DFT results

B at the Rh(111)/α-quartz SiO₂(0001) coincidence interface with O-terminated SiO₂, one solute atom per 0.81 nm², matched at 13:4 surface cells, rotated by 13.9°, SiO2 strained by -1.5% and -1.5% / PBEsol (remark: not checked against measurements; an idealized interface, with no sites tried inside the SiO2) / solute binding energy at the most stable site relative to an interstitial site in bulk Rh, negative if bound -1.79 eV
formation of NH* and OH* from NH₂* and O* on Si-terminated MoSi₂(10-11) (hexagonal phase) / rev-vdW-DF2 (remark: not checked against measurements) / reaction energy with each species adsorbed separately 0.44 eV
the reaction RhCp(CO)2* → RhCp(CO)* + CO* on Rh(111) precovered with 5.1 O per nm², 1.57 nm² cell / rev-vdW-DF2 (remark: the saddle has no imaginary mode on a rigid slab) / length of the breaking Rh-C bond in the transition state 2.88 Å / Bader charge on the adsorbate in the transition state (net) 0.22 e / zero-point energy correction to the forward activation energy 0.00 eV
2H-MoSe₂ (space group P63/mmc) doped with 2.0×10²¹ cm⁻³ arsenic occupying 6.25% of the selenium sites, bulk layered crystal, periodic array of neutral dopants, at the undoped r2SCAN+rVV10 lattice, no spin-orbit coupling / TASK on r2SCAN+rVV10 geometries (remark: not checked against measurements) / relative band velocity at E_F (doped/undoped, with the dopant-array band-folding correction) 0.95 / unfolded spectral weight at the Fermi wave vector k_F 83 % / fraction of the band's weight on arsenic at the Fermi surface 3.3 % / host band weight on the substitution site before doping (at the Fermi surface) 1.5 %
reaction Ru(dmbd)(CO)2* → Ru(CO)2* + dmbd* on Ru(10-15), dmbd: 2,3-dimethylbutadiene / harmonic transition-state theory on r2SCAN+rVV10//rev-vdW-DF2 (remark: the same calculation in rev-vdW-DF2 missed its lab check on barriers; a bond is so stretched that an adsorbate may be little more than its pieces) / log10 of the forward rate coefficient in s⁻¹ at 200 °C 7.1 / log10 of the forward rate coefficient in s⁻¹ at 300 °C 8.0 / log10 of the forward rate coefficient in s⁻¹ at 400 °C 8.7
an interstitial N2 molecule in amorphous In-Ga-Zn oxide (In:Ga:Zn = 2:1:1), charge 0, as an N2 molecule, with N bonded to In at 2.43 Å, and N bonded to no metal / r2SCAN (remark: a learned potential made the glass) / bond distance R_N–N 1.097 Å / maximum harmonic wavenumber ν̃_max of the defect atoms, host held fixed 2345 cm⁻¹ / mean Bader atomic charge Q_B of the specified N atoms -0.07 e
the gas-phase dissociative electron attachment e⁻ + SiMe(NHMe) → Si(NHMe) + CH3⁻ / ωB97M-V//ωB97X-D3(BJ) (remark: not checked against measurements) / thermodynamic threshold energy at 0 K 3.13 eV
aqueous-phase scission of the silicon–germanium bond in SiH₂(GeH₃)-GeH₃ (a molecular model for SiGe) by the F⁻ ion, 3 further explicit waters, etchant at 1 mol/L, an alternative to the lowest path found, associative path / DLPNO-CCSD(T)/CBS//B3LYP-D4 plus ωB97M-V/SMD solvation (remark: this method missed its lab check; rough, as a constrained structure stands in for a saddle; ωB97M-V's barriers for Ge and SiGe are far above those from measured etch rates) / Gibbs free energy barrier at 25 °C (largest rise from the reactants or any preceding minimum) 93.3 kJ/mol